At the HSE06 level, Ta5Ni4P4 in I4/m (crystal structure from r2SCAN) shows a ballistic conductance per unit area across the (001) plane of 0.346 ×10¹⁵ S/m², a ballistic conductance per unit area across the (100) plane of 0.271 ×10¹⁵ S/m², a ballistic conductance per unit area across the (110) plane of 0.273 ×10¹⁵ S/m², a ballistic conductance per unit area across the (101) plane of 0.337 ×10¹⁵ S/m² and a ballistic conductance per unit area across the (111) plane of 0.330 ×10¹⁵ S/m².
According to RPBE, Nb2AlC MAX phase in P63/mmc (remark: not checked against measurements) has a ballistic conductance per unit area across the (0001) plane of 0.282 ×10¹⁵ S/m², a ballistic conductance per unit area across the (10-10) plane of 0.646 ×10¹⁵ S/m², a ballistic conductance per unit area across the (11-20) plane of 0.649 ×10¹⁵ S/m², a ballistic conductance per unit area across the (10-11) plane of 0.639 ×10¹⁵ S/m² and a direction-averaged specific Sharvin conductance of 0.552 ×10¹⁵ S/m².
At the r2SCAN + spin-orbit coupling level, ZrTi2O in Cmmm (r2SCAN cell and atomic positions, with b > a > c) shows a ballistic conductance per unit area across the (111) plane of 0.473 ×10¹⁵ S/m².
According to PBEsol, C49 titanium disilicide in Cmcm (remark: not checked against measurements) has a ballistic conductance per unit area across the (111) plane of 0.401 ×10¹⁵ S/m² and a direction-averaged specific Sharvin conductance of 0.354 ×10¹⁵ S/m².
At the PBEsol level, shandite Ni3Pb2S2 (crystal structure from r2SCAN) shows a ballistic conductance per unit area across the (0001) plane of 0.204 ×10¹⁵ S/m², a ballistic conductance per unit area across the (10-10) plane of 0.190 ×10¹⁵ S/m², a ballistic conductance per unit area across the (11-20) plane of 0.188 ×10¹⁵ S/m² and a ballistic conductance per unit area across the (10-11) plane of 0.194 ×10¹⁵ S/m².
At the LAK level, TaCoB2 in Pnma (r2SCAN-optimized geometry with lattice parameters b < a < c) shows a ballistic conductance per unit area across the (001) plane of 0.260 ×10¹⁵ S/m², a ballistic conductance per unit area across the (100) plane of 0.199 ×10¹⁵ S/m², a ballistic conductance per unit area across the (010) plane of 0.248 ×10¹⁵ S/m², a ballistic conductance per unit area across the (110) plane of 0.248 ×10¹⁵ S/m², a ballistic conductance per unit area across the (101) plane of 0.237 ×10¹⁵ S/m² and a ballistic conductance per unit area across the (011) plane of 0.253 ×10¹⁵ S/m².
According to HSE06, rock-salt yttrium monoantimonide (crystal structure from r2SCAN) (remark: without dispersion, so weakly bound layers or chains may lie too far apart) has a ballistic conductance per unit area across the (001) plane of 0.0846 ×10¹⁵ S/m², a ballistic conductance per unit area across the (110) plane of 0.0863 ×10¹⁵ S/m² and a ballistic conductance per unit area across the (111) plane of 0.0879 ×10¹⁵ S/m².
At the r2SCAN + spin-orbit coupling level, B2 LiHg (crystal structure from r2SCAN) shows a ballistic conductance per unit area across the (001) plane of 0.744 ×10¹⁵ S/m², a ballistic conductance per unit area across the (110) plane of 0.792 ×10¹⁵ S/m² and a ballistic conductance per unit area across the (111) plane of 0.837 ×10¹⁵ S/m².